Compound, Space group, System, Method, Remark, Result
tetragonal PbTiO3, P4mm, Y on Pb's site, DD-RSH-CAM, a further charge may be stable; this method missed its lab check, highest stable defect charge state 1 e; lowest thermodynamically stable charge state 0.00 e
N on Se's site in free-standing monolayer MoSSe (Janus 2H), -, -, DFT-HSE06, -, most positive thermodynamically stable charge 0.00 e; minimum stable charge state -1 e
zinc telluride, F-43m, W_{Zn}, r²SCAN+rVV10 with HSE06 band edges, a further charge may be stable, highest stable defect charge state 2 e
HZO, P21, "Mg_{i}, an ordered alloy", r²SCAN with HSE06 band edges, a further charge may be stable; a lower state may be missing, highest stable defect charge state 2 e; lowest thermodynamically stable charge state 0.00 e
Si2ON2, Cmc21, Mo on Si's site, r²SCAN with HSE06 band edges, -, highest stable defect charge state 2 e; lowest thermodynamically stable charge state -3 e
zirconia, Pca21, Ge_{Zr}, r²SCAN with HSE06 band edges, the carriers may be the host's own; a charge may not be stable, highest stable defect charge state 2 e
CdI2-type hafnium disulfide, -, Mg_{i}, r²SCAN+rVV10 with HSE06 band edges, a further charge may be stable; a lower state may be missing, highest stable defect charge state 2 e; lowest thermodynamically stable charge state 0.00 e
Aurivillius-phase strontium bismuth tantalate, Cmc21, In_{Sr}, DFT-HSE06, this method missed its lab check, highest stable defect charge state 1 e; lowest thermodynamically stable charge state -1 e